Calculated properties

- RhPd3Ge4 (space group Pm), neutral Pd vacancy (site 3 of 3), 32-atom cell, from the pure elements: HSE06 hybrid DFT (remark: doubtful: it includes the strain energy of another functional's geometry) formation enthalpy 2.24 eV
- FeHfMnZr (space group F4̄3m), Fe_Mn (q = 0), 32-atom simulation cell, with respect to the elemental phases: DFT (PBEsol) formation enthalpy -0.44 eV
- CeRu2Ge2 (space group I4/mmm), neutral Ge-on-Ru antisite, 25-atom cell, from the pure elements: AM05 (remark: doubtful: it includes the strain energy of another functional's geometry) formation enthalpy 1.50 eV
- AlIn₆P₆Sb (space group R3m), Al_P (q = 0) (site 5 of 6), 42-atom simulation cell, with respect to the elemental phases: PET-OMat-S (machine-learned potential) formation enthalpy 2.41 eV
- SbSc₂Te (space group R3̄m), Te_Sc (q = 0), 28-atom simulation cell, with respect to the elemental phases: PET-OMAD-S (machine-learned potential) formation enthalpy 3.66 eV
- AgAl₈Y₂ (space group P4/mmm), V_Y (q = 0), 33-atom simulation cell, with respect to the elemental phases: r2SCAN meta-GGA formation enthalpy 2.38 eV
- Si₅Sn (space group Cmc2₁), Liᵢ (q = 0), Sn-rich limit, 36-atom supercell: r2SCAN meta-GGA formation enthalpy -0.11 eV
- Cd₄Se₅Sn (space group C2/m), Sn_Se (q = 0) (site 1 of 3), 30-atom simulation cell, with respect to the elemental phases: HSE06 hybrid DFT (remark: doubtful: it includes the strain energy of another functional's geometry) formation enthalpy 2.20 eV
- Ir₃Sc₅ (space group P6₃/mcm), Oᵢ (q = 0), Ir-rich limit, 32-atom supercell: HSE06 hybrid DFT (remark: doubtful: it includes the strain energy of another functional's geometry) formation enthalpy -5.44 eV
- ordered Cd₀.₈Zn₀.₂S₀.₂Te₀.₈ (space group Cm), V_Te (q = 0) (site 2 of 4), 30-atom simulation cell, with respect to the elemental phases: DFT (PBEsol) formation enthalpy 2.19 eV
- Ga₅Mn₆ (space group P6₃/mmc), V_Ga (q = 0) (next to 2 Ga and 6 Mn), Ga-rich limit, 44-atom supercell: r2SCAN meta-GGA formation enthalpy 0.76 eV
- Cd₂MgSe₅Sn₂ (space group Cm), V_Sn (q = 0) (site 2 of 2), 30-atom simulation cell, with respect to the elemental phases: r²SCAN+SOC (remark: doubtful: it includes the strain energy of another functional's geometry) formation enthalpy 0.35 eV
- Ni₅Ta₂ (space group C2/c), Taᵢ (q = 0), Ni-rich limit, 28-atom supercell: r2SCAN meta-GGA formation enthalpy 5.98 eV
- Cr₈GaTa₃ (space group P3m1), V_Ta (q = 0) (next to 12 Cr, 3 Ga and 1 Ta), 36-atom simulation cell, with respect to the elemental phases: BLYP (remark: doubtful: it includes the strain energy of another functional's geometry) formation enthalpy 3.63 eV
- Al₅InP₆ (space group C222), Inᵢ (q = 0), 24-atom simulation cell, with respect to the elemental phases: revTPSS (remark: doubtful: it includes the strain energy of another functional's geometry) formation enthalpy 3.96 eV
- ordered La₃GeTe₁.₅S₀.₅ (space group P1̄), Laᵢ (q = 0), 36-atom simulation cell, with respect to the elemental phases: SevenNet-l3i5 (machine-learned potential) formation enthalpy 2.84 eV